V6PtAl (Pm-3); r2SCAN+SOC; calculated energy gap 0.00 eV
α-La₂WO₆; r2SCAN+rVV10; me* 1.47 m₀
AuInSb (I4mm); MS-B86bl; density of electronic states g(E) within roughly 0.2 eV on either side of the Fermi level 0.455 states/eV per atom; mean Fermi speed 8.434 10⁵ m/s
tetragonal Nb₅In₂Sn (I4/mmm, #139); SevenNet-l3i5 (machine-learned potential); mean atomic volume 19.1 A^3/atom
monoclinic WIr₂ (C2/m, #12), using the WCo₂ cell parameters; HSE06; density of electronic states g(E) within roughly 0.2 eV on either side of the Fermi level 0.474 states/eV per atom
tetragonal CaAu₂Sn₇ (I4/mmm, #139), +2.25% axial strain in the [001] direction; LDA (VWN); calculated energy gap 0.00 eV
elpasolite Cs₂NaSmCl₆, at 6 GPa; PBEsol; net magnetic moment μ 0.50 μB per atom
tetragonal ZrNbCoSi₂ (I4̄m2, #119); PBEsol; vt (polycrystal) 2.902 km s⁻¹; Debye temperature ΘD from the average sound velocity 389.5 K
W4Cr9 (R-3m); r²SCAN; mean atomic volume 12.9 A^3/atom
monoclinic CoRu₂PdGe₄ (Pm, #6); PET-OMat-S (machine-learned potential); formation energy from the elements -0.29 eV/atom
monoclinic SbIn₃O₆ (P2₁/m, #11); HSE06; calculated energy gap 1.93 eV
orthorhombic Hf₂Ga₃ (Cmcm, #63); PBEsol; density of electronic states g(E) within roughly 0.2 eV on either side of the Fermi level 0.342 states/eV per atom